DFT results

rev-vdW-DF2//r2SCAN+rVV10 run on bulk solid phase of SrF2 (Fm-3m), etch reaction SrF2(s) + 2 NH3(g) → Sr(NH2)2(g) + 2 HF(g) (remark: only r2SCAN+rVV10 has a lab check's verdict) finished: overall reaction energy per atom removed = 7.51 eV